## La6ZnAl3 (P21/m)
r²SCAN results
Fermi-level DOS projected onto La 5d orbitals (per eV per La atom): 0.92
Fermi-level DOS projected onto La 4f orbitals (per eV per La atom): 0.10
Fermi-level DOS projected onto Zn 3d orbitals (per eV per Zn atom): 0.016
Fermi-level DOS projected onto Al 3p orbitals (per eV per Al atom): 0.34

## Sc₃CuAl₃Si₂ (P6̄2m, hexagonal)
r²SCAN results
Fermi-level DOS projected onto Sc 3d orbitals (per eV per Sc atom): 0.72
Fermi-level DOS projected onto Cu 3d orbitals (per eV per Cu atom): 0.16
Fermi-level DOS projected onto Al 3p orbitals (per eV per Al atom): 0.22
Fermi-level DOS projected onto Si 3p orbitals (per eV per Si atom): 0.24

## Ir₂ZnGa₂ (P4/mbm, tetragonal)
r²SCAN results
Fermi-level DOS projected onto Ir 5d orbitals (per eV per Ir atom): 0.35
Fermi-level DOS projected onto Zn 3d orbitals (per eV per Zn atom): 0.007
Fermi-level DOS projected onto Ga 4s orbitals (per eV per Ga atom): 0.018
Fermi-level DOS projected onto Ga 4p orbitals (per eV per Ga atom): 0.16

## MgMn₄S₆ (P1̄, triclinic)
r²SCAN results
Fermi-level DOS projected onto Mn 3d orbitals (per eV per Mn atom): 0.12
Fermi-level DOS projected onto S 3p orbitals (per eV per S atom): 0.12

## Zr₅CdPb₃ (P6₃/mcm, hexagonal)
r²SCAN results
Fermi-level DOS projected onto Zr 4d orbitals (per eV per Zr atom): 1.01
Fermi-level DOS projected onto Cd 4d orbitals (per eV per Cd atom): 0.013
Fermi-level DOS projected onto Pb 6s orbitals (per eV per Pb atom): 0.010
Fermi-level DOS projected onto Pb 6p orbitals (per eV per Pb atom): 0.12

## Ti₂Fe₂IrPdAl₂ (P4̄m2, tetragonal)
r²SCAN results
Fermi-level DOS projected onto Ti 3d orbitals (per eV per Ti atom): 0.30
Fermi-level DOS projected onto Fe 3d orbitals (per eV per Fe atom): 0.59
Fermi-level DOS projected onto Ir 5d orbitals (per eV per Ir atom): 0.25
Fermi-level DOS projected onto Pd 4d orbitals (per eV per Pd atom): 0.14
Fermi-level DOS projected onto Al 3p orbitals (per eV per Al atom): 0.15

## LaNiRhSbP (P4/nmm, tetragonal)
r²SCAN results
Fermi-level DOS projected onto La 5d orbitals (per eV per La atom): 0.26
Fermi-level DOS projected onto La 4f orbitals (per eV per La atom): 0.065
Fermi-level DOS projected onto Ni 3d orbitals (per eV per Ni atom): 0.19
Fermi-level DOS projected onto Rh 4d orbitals (per eV per Rh atom): 0.80
Fermi-level DOS projected onto Sb 5s orbitals (per eV per Sb atom): 0.012
Fermi-level DOS projected onto Sb 5p orbitals (per eV per Sb atom): 0.25

## Ta2Cr3Si (R-3m)
r²SCAN results
Fermi-level DOS projected onto Ta 5d orbitals (per eV per Ta atom): 0.29
Fermi-level DOS projected onto Cr 3d orbitals (per eV per Cr atom): 0.34
Fermi-level DOS projected onto Si 3p orbitals (per eV per Si atom): 0.086

## BaZn₂In₉ (P6/mmm, hexagonal)
r²SCAN results
Fermi-level DOS projected onto Ba 5d orbitals (per eV per Ba atom): 0.58
Fermi-level DOS projected onto Zn 3d orbitals (per eV per Zn atom): 0.015
Fermi-level DOS projected onto In 5s orbitals (per eV per In atom): 0.12
Fermi-level DOS projected onto In 5p orbitals (per eV per In atom): 0.34

## Mg2Pd5ZnB2 (P4/mbm)
r²SCAN results
Fermi-level DOS projected onto Pd 4d orbitals (per eV per Pd atom): 0.32
Fermi-level DOS projected onto Zn 3d orbitals (per eV per Zn atom): 0.005
Fermi-level DOS projected onto B 2p orbitals (per eV per B atom): 0.51

## YAmN₂ (R3̄m, rhombohedral)
r²SCAN results
Fermi-level DOS projected onto Y 4d orbitals (per eV per Y atom): 0.17
Fermi-level DOS projected onto Am 6d orbitals (per eV per Am atom): 0.12
Fermi-level DOS projected onto Am 5f orbitals (per eV per Am atom): 1.36
Fermi-level DOS projected onto N 2p orbitals (per eV per N atom): 0.13

## YSc₃Fe (Pm3̄m, cubic)
r²SCAN results
Fermi-level DOS projected onto Y 4d orbitals (per eV per Y atom): 1.52
Fermi-level DOS projected onto Sc 3d orbitals (per eV per Sc atom): 0.81
Fermi-level DOS projected onto Fe 3d orbitals (per eV per Fe atom): 0.38

## Ta₃NbIn₂C₂ (P3m1, trigonal)
r²SCAN results
Fermi-level DOS projected onto Ta 5d orbitals (per eV per Ta atom): 0.67
Fermi-level DOS projected onto Nb 4d orbitals (per eV per Nb atom): 0.73
Fermi-level DOS projected onto In 5s orbitals (per eV per In atom): 0.004
Fermi-level DOS projected onto In 5p orbitals (per eV per In atom): 0.12
Fermi-level DOS projected onto C 2p orbitals (per eV per C atom): 0.062

## LaPdCuAl2 (P4/nmm)
r²SCAN results
Fermi-level DOS projected onto La 5d orbitals (per eV per La atom): 1.17
Fermi-level DOS projected onto La 4f orbitals (per eV per La atom): 0.076
Fermi-level DOS projected onto Pd 4d orbitals (per eV per Pd atom): 0.31
Fermi-level DOS projected onto Cu 3d orbitals (per eV per Cu atom): 0.12
Fermi-level DOS projected onto Al 3p orbitals (per eV per Al atom): 0.65

## Zr₃Pd₂Al₄ (C2/m, monoclinic)
r²SCAN results
Fermi-level DOS projected onto Zr 4d orbitals (per eV per Zr atom): 1.20
Fermi-level DOS projected onto Pd 4d orbitals (per eV per Pd atom): 0.37
Fermi-level DOS projected onto Al 3p orbitals (per eV per Al atom): 0.30

## V₅Cr₅Ge₆ (Cm, monoclinic)
r²SCAN results
Fermi-level DOS projected onto V 3d orbitals (per eV per V atom): 0.70
Fermi-level DOS projected onto Cr 3d orbitals (per eV per Cr atom): 0.66
Fermi-level DOS projected onto Ge 4s orbitals (per eV per Ge atom): 0.032
Fermi-level DOS projected onto Ge 4p orbitals (per eV per Ge atom): 0.15